compound  symmetry  functional  result
GdKMnSe₃  No. 63  r2SCAN+rVV10  nearest neighbours (Mn–Se) 2.47 Å; nearest neighbours (Gd–Se) 2.89 Å; nearest neighbours (K–Se) 3.32 Å
V13Mo2  P-1  r²SCAN  nearest neighbours (V–Mo) 2.54 Å; nearest neighbours (V–V) 2.55 Å
Co₄MoTi₅  No. 123  r²SCAN  nearest neighbours (Ti–Co) 2.58 Å; nearest neighbours (Ti–Mo) 2.67 Å
BaMo₈O₂₄Sr₇  No. 3  r2SCAN+U  nearest neighbours (Mo–O) 1.98 Å; nearest neighbours (Sr–O) 2.55 Å; nearest neighbours (Ba–O) 2.75 Å
Ir₂K₃MgO₉  No. 194  r²SCAN  nearest neighbours (Ir–O) 1.84 Å; nearest neighbours (Mg–O) 2.07 Å; nearest neighbours (K–O) 2.82 Å
TlAgMgCl6  P-31c  r2SCAN+rVV10  nearest neighbours (Mg–Cl) 2.50 Å; nearest neighbours (Tl–Cl) 2.61 Å; nearest neighbours (Ag–Cl) 2.73 Å
As₂Fr₂In₂O  No. 12  r2SCAN+rVV10  nearest neighbours (In–O) 2.08 Å; nearest neighbours (In–As) 2.68 Å; nearest neighbours (Fr–O) 3.30 Å
Ca₂In₇Sn₂  No. 12  r²SCAN  nearest neighbours (In–In) 3.03 Å; nearest neighbours (In–Sn) 3.15 Å; nearest neighbours (Ca–In) 3.31 Å
La₄PtSe₂Te  No. 10  r2SCAN+rVV10  nearest neighbours (La–Pt) 2.95 Å; nearest neighbours (La–Se) 3.00 Å; nearest neighbours (La–Te) 3.16 Å
PPdRh  No. 129  r²SCAN  nearest neighbours (Pd–P) 2.25 Å; nearest neighbours (Rh–P) 2.34 Å
Al₅IrPd₄  No. 123  r²SCAN  nearest neighbours (Ir–Al) 2.61 Å; nearest neighbours (Pd–Al) 2.63 Å
C₉H₁₀AsNO₄  No. 2  r2SCAN+rVV10  nearest neighbours (H–O) 0.99 Å; nearest neighbours (H–N) 1.03 Å; nearest neighbours (C–H) 1.08 Å; nearest neighbours (C–O) 1.24 Å; nearest neighbours (C–C) 1.33 Å; nearest neighbours (C–N) 1.36 Å
As₂Pb₃Se₆  No. 147  r2SCAN+rVV10  nearest neighbours (As–Se) 2.41 Å; nearest neighbours (Pb–Se) 3.03 Å
ScPdPtZn  F-43m  r²SCAN  nearest neighbours (Pd–Zn) 2.74 Å; nearest neighbours (Pt–Zn) 2.74 Å; nearest neighbours (Sc–Pd) 2.74 Å
Fe₂Pd₅  No. 15  r²SCAN  nearest neighbours (Fe–Pd) 2.59 Å
CrIrNbTi  No. 216  r²SCAN  nearest neighbours (Nb–Cr) 2.68 Å; nearest neighbours (Ti–Cr) 2.68 Å; nearest neighbours (Ti–Ir) 2.68 Å
Cs₂NdNpO₆  No. 225  r²SCAN  nearest neighbours (Np–O) 2.03 Å; nearest neighbours (Nd–O) 2.42 Å; nearest neighbours (Cs–O) 3.15 Å
In₈Zn  No. 139  r²SCAN  nearest neighbours (Zn–In) 3.04 Å; nearest neighbours (In–In) 3.24 Å
Si₄Ti₂V₃  No. 14  r²SCAN  nearest neighbours (Si–Si) 2.34 Å; nearest neighbours (V–Si) 2.37 Å; nearest neighbours (Ti–Si) 2.58 Å
Pd7Cu4Au  P-3m1  r²SCAN  nearest neighbours (Cu–Cu) 2.51 Å; nearest neighbours (Pd–Cu) 2.53 Å; nearest neighbours (Pd–Pd) 2.65 Å; nearest neighbours (Pd–Au) 2.66 Å
Ba₂In₂Sn₅  No. 123  r²SCAN  nearest neighbours (In–In) 2.82 Å; nearest neighbours (In–Sn) 3.00 Å; nearest neighbours (Ba–Sn) 3.55 Å; nearest neighbours (Ba–In) 3.82 Å
Au₄Cs₅I  No. 123  r²SCAN  nearest neighbours (Cs–Au) 3.72 Å; nearest neighbours (Cs–I) 3.89 Å
Cd₂Cl₉Cs₃Pu  No. 164  r2SCAN+U  nearest neighbours (Cd–Cl) 2.64 Å; nearest neighbours (Pu–Cl) 2.78 Å; nearest neighbours (Cs–Cl) 3.74 Å
AgCo₄Se₈Zn  No. 216  r²SCAN  nearest neighbours (Co–Se) 2.36 Å; nearest neighbours (Zn–Se) 2.45 Å; nearest neighbours (Ag–Se) 2.52 Å